Simulation summary

K2Ca2AsBi (P4mm); LDA; single-crystal elastic constant C33 37.46 GPa; single-crystal elastic constant C44 6.41 GPa; Poisson's ratio (Hill) 0.291; longitudinal sound velocity vl (polycrystalline) 3.191 km s⁻¹; isotropic aggregate VS 1.731 km s⁻¹; Debye temperature from elastic constants 176.7 K
Al1 Ga2 In1 O6 (P-3m1); GGA-PBE; single-crystal elastic constant C33 284.5 GPa; single-crystal elastic constant C44 94.09 GPa; Poisson's ratio (Hill) 0.325; longitudinal sound velocity vl (polycrystalline) 6.973 km s⁻¹; isotropic aggregate VS 3.551 km s⁻¹; Debye temperature from elastic constants 531.8 K